crystal, system, theory, remark, result
amorphous InGaZnO₄ with a low mass density of 5.24 g cm⁻³, "O atom (bonded to 1 In, 1 Ga and 2 Zn; 2.53 Å from the defect) at an O vacancy holding one H (charge +1; as H on metal; the missing O was bonded to 2 Ga and 1 Zn; nearest metals Ga at 1.8 Å, Zn at 2.0 Å, Ga at 2.7 Å, Zn at 3.1 Å and Zn at 3.6 Å)", HSE06 on r2SCAN geometries, "such values missed their lab check; a learned potential made the glass; the sign means little, as η is near 1", ¹⁷O quadrupolar coupling constant C_Q -1.05 MHz
amorphous 2:2:1 indium-gallium-zinc oxide, "O atom (bonded to 2 In and 1 Ga at 1.87 to 2.09 Å), undefected host, quenched structure no. 6", LAK on r2SCAN geometries, such values missed their lab check; a learned potential made the glass, ¹⁷O quadrupolar coupling constant C_Q 3.40 MHz
amorphous 1:1:2 indium-gallium-zinc oxide, "O atom (bonded to 3 In and 1 Zn; 3.21 Å from the defect) at an O vacancy holding two H (charge 0; as two H on metals; the missing O was bonded to 3 In and 1 Zn; nearest metals In at 2.1 Å, Zn at 2.3 Å, In at 2.5 Å, In at 2.6 Å and Zn at 3.4 Å)", HSE06 on r2SCAN geometries, such values missed their lab check; a learned potential made the glass; includes a lasting rearrangement of the glass, ¹⁷O quadrupolar coupling constant C_Q 2.04 MHz
amorphous 3:1:2 indium-gallium-zinc oxide, "O atom (bonded to 2 In, 1 Ga and 1 Zn; 3.05 Å from the defect) at an O vacancy (charge 0; the missing O was bonded to 1 In, 1 Ga and 2 Zn; nearest metals Ga at 1.7 Å, Zn at 1.8 Å, Zn at 1.9 Å, In at 2.6 Å and Ga at 3.3 Å)", r2SCAN meta-GGA, such values missed their lab check; a learned potential made the glass, ¹⁷O quadrupolar coupling constant C_Q 3.49 MHz; quadrupole asymmetry parameter η 0.88